Crystal & Space group & System & Functional & Remark & Result \\
\hline
hexagonal K6 S4 Zn1 & P6$_3$mc, no. 186 & uniaxial strain ε = +0.75% along [11$\bar{2}$0] & r2SCAN & doubtful & reciprocal of the direction-averaged inverse hole effective mass 1.579 mₑ \\
cubic Ge1 Pb1 & F$\bar{4}$3m, no. 216 & - & PBE & - & density of states N(E) averaged over approximately E$_F$ ± 0.2 eV 0.144 states/eV per atom \\
orthorhombic Al2 In2 O9 V2 & Pbam, no. 55 & - & PBE+U & - & maximum site-projected spin moment 1.040 μB \\
tungsten disulphide (WS$_2$) & - & two-dimensional (2D) nanosheet & PBE & - & average in-plane Young's modulus Y$_{2D}$ 139.0 N/m \\
tetragonal Hf1 O4 Zr1 & I$\bar{4}$m2, no. 119 & - & PET-MAD-S 1.6 (machine-learned potential) & - & V/N 14.2 Å³/atom \\
tetragonal Li1 Mn1 O4 Sb1 & P4$_3$22, no. 95 & - & r2SCAN & - & maximum site-projected spin moment 4.490 μB \\
orthorhombic scandium niobate (ScNbO$_4$) & Cmmm, no. 65 & - & PBE & - & reciprocal of the direction-averaged inverse hole effective mass 2.172 mₑ \\
tetragonal manganese dioxide (MnO$_2$) & P4$_2$nm, no. 102 & - & LAK & - & effective mass of electrons 1.26 mₑ \\
trigonal Mg1 Te3 Zn2 & P3m1, no. 156 & - & PBEsol & - & lattice parameter a 4.359 Å; c-axis length 21.64 Å; volumetric mass density 5.017 g/cc; mean NN distance 2.661 Å \\
tetragonal C1 Nb2 Si1 & P4/mmm, no. 123 & (001) in-plane biaxial strain of +2%, no out-of-plane cell relaxation & PBEsol & - & density of states N(E) averaged over approximately E$_F$ ± 0.2 eV 0.555 states/eV per atom; mean Fermi velocity ⟨v$_F$⟩ 5.436 10⁵ m/s; E(ε) − E(0) 17.98 meV atom⁻¹; average in-plane stress (tensile positive) 9.856 GPa \\
tetragonal Al1 N2 Sc1 & P4/mmm, no. 123 & - & GW (G₀W₀@LDA) & - & calculated band gap 1.74 eV \\
monoclinic Ga1 In1 N4 Sc2 & P2/m, no. 10 & - & PBEsol & - & ΔH$_f$ -1.01 eV per atom \\
trigonal Mo1 Nb1 S1 Se3 & P3m1, no. 156 & (0001) in-plane biaxial strain of -3% & LDA & - & calculated band gap 0.00 eV \\
trigonal Cd2 Mg1 O6 Zn3 & P3m1, no. 156 & - & MACE-MPA-0 (machine-learned potential) & - & isotropic shear modulus μ (Hill approximation) 28.81 GPa; Young's modulus (Voigt–Reuss–Hill average) 79.26 GPa; elastic constant C$_{11}$ 143.9 GPa; elastic constant C$_{12}$ 83.04 GPa; elastic constant C$_{13}$ 82.88 GPa; elastic constant C$_{33}$ 174.2 GPa \\
Ga1 In1 Se2 & - & two-dimensional (2D) nanosheet, biaxial in-plane strain ε = +0.75% & r2SCAN & - & calculated band gap 1.75 eV \\
rhombohedral C1 Mg1 Se1 Si1 & R3m, no. 160 & with the lattice vectors of MgGeCSe & PBEsol & doubtful & average first-shell bond length around the Si site 1.713 Å \\